When AgLi2AcBi2 in P-3m1 is calculated with r2SCAN, the harmonic average of the effective mass of holes over crystal directions is 0.241 mₑ.
We ran PBEsol on CoRh3Cu4Al8 in Imm2 (+1.5% biaxial strain in the (001) plane) and found that its atomic volume is 13.2 Å3/atom.
When LaPt2Ni in P4/mmm is calculated with LDA, the DOS within ~0.2 eV of EF is 0.723 states/eV per atom and the mean carrier speed at the Fermi energy is 3.524 10⁵ m/s.
We ran PBEsol on Cs₂Rb₂HgSb₂ in R3̄m, rhombohedral ((0001) biaxial strain, ε∥ = +2%, ε⊥ = 0) and found that its calculated smallest valence-to-conduction band gap at the same k-point is 0.882 eV.
When Hf₂PdN in Cmcm, orthorhombic (+3% uniaxial deformation along [100]) is calculated with PBEsol, the DOS within ~0.2 eV of EF is 0.633 states/eV per atom, the strain energy per atom is 8.648 meV/atom and the σ (uniaxial, tension positive) is 6.333 GPa.
When Mo₂S₂SeTe in P3m1, trigonal (biaxially strained by -3% in the (0001) plane) is calculated with r²SCAN+D3(BJ), the lattice strain Δd/d0 of the (0001) planes is 1.292 %.
When a nanosheet of Ta₃TeSeS₄ is calculated with r2SCAN (remark: doubtful), the work function φ is 4.66 eV.
We ran PBEsol+D3(BJ) on InGa₃AsSb₃ in Amm2, orthorhombic (remark: doubtful: it includes the strain energy of another functional's geometry) and found that its heat of formation is -0.08 eV/atom.
We ran MACE-MPA-0 (machine-learned potential) on LaCdGa₂Al₄ in P4/mmm, tetragonal (remark: doubtful: it relaxed to a cell whose proportions differ from the given one's by over 8%) and found that its K0 is 69 GPa.
We ran EAM (force field) on Ti₆Fe₅Al in Immm, orthorhombic (P = 8 GPa) and found that its atomic volume is 13.7 Å3/atom.
We ran PET-OMat-S (machine-learned potential) on MgGeBi₂ in P4/mmm, tetragonal and found that its heat of formation is 0.13 eV/atom.
We ran r²SCAN+D3(BJ) on Zr₃S₃Se₂Te in P3m1, trigonal (biaxially strained by -0.8% in the (0001) plane) and found that its DOS within ~0.2 eV of EF is 0.180 states/eV per atom, its strain energy per atom is 1.333 meV/atom and its average in-plane normal stress (+ tensile, − compressive) is -1.010 GPa.